Calculated properties

## Cs2PbO3 in Cmcm
HSE06 results
calculated band-gap energy: 2.9 eV

## SrPbAsI in Pmm2, pressure: 0.5 GPa
HSE06 results
calculated band-gap energy: 0.7 eV

## ordered W0.75Mo0.25TiSi2 in Pm, (010) biaxial strain, ε = +1.6%
PBEsol results
calculated band-gap energy: 0.0 eV

## hafnium silicate in I-4, lattice fixed to that of GeSiO4
HSE06 results
calculated band-gap energy: 6.8 eV
observed: unstrained HfSiO4 (amorphous): band gap = 6.0 eV

## ordered GeS0.5Se0.5, 2D sheet
PBE+SOC results
calculated band-gap energy: 1.4 eV

## GaSc2BN4 in Pm, lattice fixed to that of GaAl2BN4
HSEsol results
calculated band-gap energy: 3.5 eV

## TiSnS4 in P-3m1, at 1 GPa
LDA (VWN) results
calculated band-gap energy: 0.0 eV

## SiO2 in P6222
PBE results
calculated band-gap energy: 6.7 eV
observed: SiO2 (phase not stated): band gap = 9.0 eV (indirect)